NaLi2V6O12 (space group P-3) by PBE+U => lattice parameter a 9.255 Å, lattice parameter c 2.889 Å